Calculated properties

* Mn<sub>2</sub>V<sub>4</sub>O<sub>13</sub> in No. 5: r²SCAN+U average volume per atom 21.5 Å³/atom
* CoMo3N4 in P-3m1, no spin: DFT (PBE) average volume per atom 9.6 Å³/atom
* Y3AgSe5 in Cm: HSEsol average volume per atom 26.1 Å³/atom
* CaFe<sub>3</sub>Tc<sub>4</sub>O<sub>12</sub> in No. 204: DFT (r2SCAN) average volume per atom 10.8 Å³/atom
* K<sub>2</sub>FeSbSe<sub>4</sub> in No. 12: r²SCAN+rVV10 average volume per atom 32.3 Å³/atom
* ScPt<sub>2</sub>Si in No. 63: DFT (r2SCAN) average volume per atom 15.9 Å³/atom
* Cs3NiO2(O2)2 in P-1: r²SCAN+U average volume per atom 22.9 Å³/atom
* IrPS in No. 198: DFT (PBE) average volume per atom 15.4 Å³/atom
* Rb<sub>2</sub>LaLuO<sub>4</sub> in No. 10: DFT (r2SCAN) average volume per atom 18.0 Å³/atom
* CsNaSiF<sub>6</sub> in No. 216: r²SCAN0 average volume per atom 16.1 Å³/atom
* Ni<sub>2</sub>Fe(CN)<sub>6</sub> in No. 162: DFT (r2SCAN) average volume per atom 12.2 Å³/atom
* MnTcO<sub>3</sub> in No. 148: r²SCAN+U average volume per atom 11.2 Å³/atom